First-principles data

unsupported 6-cation-layer (111) slab cleaved from ferroelectric o-Hf<sub>0.5</sub>Zr<sub>0.5</sub>O<sub>2</sub> (Pca21), polar axis c, Hf and Zr in alternate planes, 1×2 cell, with 2 × (OH⁻ added on the positive face and H⁺ added on the negative face), doped with 1 Si for Hf per 91 Å² cell, dopants in the middle layers | r2SCAN+rVV10 (remark: not checked against measurements) | average effective coordination number of Si: 4.5 | average Si bond length: 1.757 Å | average atoms-in-molecules (AIM) charge on silicon: 3.18 e | average change in bond vectors far from the dopants: 0.02 Å